Computed values

According to r2SCAN+U, rhombohedral FeF3 (iron(III) fluoride) [R32, No. 155] has an ε_misfit on Ni(111) (best match with symmetry retained) of 0.2 %, a minimal coincident interface area (MCIA) with Ni(111) at 2% tolerance of 21 Å² and an ε_misfit on Ni(111) (best simple lattice match) of 0.2 %.